DFT results

At the rev-vdW-DF2 level, CH3CH(CH3)OH* → CH3CH(CH2)OH* + H* on Ir(111) with 1.9 hfac ligands per nm² preadsorbed (1.61 nm² cell, hfac: hexafluoroacetylacetonate) shows a length of the breaking C-H bond in the transition state of 1.48 Å, a magnitude of the TS imaginary frequency with the slab atoms held fixed of 842 cm^-1, a Bader charge on the adsorbate in the transition state (net) of 0.24 e and a zero-point energy correction to the forward activation energy of -0.15 eV. At the rev-vdW-DF2 level, CH3CH2OH* decomposition to CH3CHOH* and H* on the (111) face of rhodium carrying 1.9 acetylacetonate groups per square nanometer (1.57 nm² cell, acac: acetylacetonate) shows a length of the breaking C-H bond in the transition state of 1.51 Å, a magnitude of the TS imaginary frequency with the slab atoms held fixed of 903 cm^-1, a Bader charge on the adsorbate in the transition state (net) of 0.05 e and a zero-point energy correction to the forward activation energy of -0.18 eV.